DFT results

With PBEsol, we obtain for tetragonal SnCuSrO4 (I4mm, #107) a volume per atom of 12.5 Å3/atom.